Calculated properties

- amorphous oxide with a metal composition of In:Ga:Zn = 2:1:2, O atom (bonded to 1 In, 1 Ga and 1 Zn; 3.73 Å from the defect) at an O vacancy (charge +2; the missing O was bonded to 1 In, 1 Ga and 2 Zn; nearest metals Ga at 2.1 Å, Zn at 2.4 Å, In at 2.6 Å, Zn at 2.8 Å and In at 3.1 Å): HSE06 on r2SCAN geometries (remark: such values missed their lab check; a learned potential made the glass; includes a lasting rearrangement of the glass; the sign means little, as η is near 1) C_Q (e²qQ/h) of ¹⁷O -4.55 MHz
- o-hafnium dioxide in Pca2$_{1}$, orthorhombic, Mg$_{Hf}$–Ti$_{Hf}$ pair, charge -1, spin 1/2, about C1 symmetry, nucleus: Mg with 7 O at 2.08 to 2.46 Å, part of the defect, 2.08 Å from the atom with the most spin: r2SCAN on HSE06 geometries (remark: this charge is never the stable one; the electron may be partly the host's own; the isotropic part lacks core polarization) isotropic HFCC of magnesium-25 2.87 MHz, anisotropic ²⁵Mg hyperfine coupling constant b (A∥ = a + 2b) -0.18 MHz
- amorphous phase of Zn$_{2}$SiO$_{4}$, reaction Si-O + NH3 → Si-NH2 + H-O of one molecule with one Si-O bond, at one 1.63 Å bond picked for a low transition state, with the attacked Si bonded to 4 O, and the leaving O to 1 Si and 2 Zn at angles of 112° and 141° to the bond: r2SCAN on r2SCAN+rVV10 geometries (remark: not checked against measurements; a learned potential made the glass; other bonds change too; the search is unsure in glasses with a metal; includes a lasting rearrangement of the glass) energy of the pre-reaction complex relative to the gas-phase molecule and the bare glass -0.59 eV
- the reaction SiH2Cl2* → SiHCl2* + H* on Si-terminated IrSi(011) (axes b < a < c) precovered with 10.2 F per nm², 1.57 nm² cell: RPBE//rev-vdW-DF2 (remark: the layer has a lower arrangement that the search missed; the surface itself rearranges; counts from the reactant's rearranged layer; the search may have missed a lower arrangement of the layer; may include a further rebuilding of the surface) E$_{TS}$ relative to the gas-phase reactant 1.56 eV
- polar Pca2_1 Hf$_{0.5}$Zr$_{0.5}$O$_{2}$(001) slab between the Ti faces of two TiN(111) electrodes shorted together, 8 cation planes thick, ordered alloy, rock-salt TiN strained to fit the film, abrupt single-domain model, polarization counted from cubic fluorite, with Ru in place of the metal of the electrode's first plane at its top interface: RPBE on r2SCAN+rVV10 geometries (remark: not checked against measurements; such voltages were far off in lab checks, mostly with the wrong sign) V$_{built}$-in (top-electrode minus bottom-electrode electron barrier, zero electric displacement) 1.11 V
- bare AlN (10-10) substrate, intact adsorbed W(CO)6, coverage 1.08 per nm²: r2SCAN on r2SCAN+rVV10 geometries (remark: at best metastable, as a reacted form is lower; a bond of the surface opens) E$_{vac}$(with adsorbate) − E$_{vac}$(without adsorbate) 1.20 eV
- N$_{2}$O* → NO* + N* on Ir(111) already carrying 7.8 × 10¹⁴ CO/cm², 1.03 nm² cell: r2SCAN+rVV10//rev-vdW-DF2 (remark: the same calculation in rev-vdW-DF2 missed its lab check on clean surfaces' barriers; the layer rearranges into a higher form than its reference, and a lower one may exist; the barrier may be too high, as the path starts above the reactants' lowest state) activation energy from the adsorbed reactant 0.68 eV
- HfZrO4 in Pc, La on Hf's site next to Ta on Hf's site, an ordered alloy, in its lowest form at each charge: DD-r2SCAN (remark: the supercell may bias an open shell's anisotropy; not checked against measurements) sensitivity of the defect formation energy to biaxial tensile strain in the (001) plane, charge state -1, electron chemical potential at the VBM -231 meV/%, slope of defect formation energy vs. tensile strain, uniaxial stress along [100], charge -1, Fermi level at the valence band edge -38 meV/%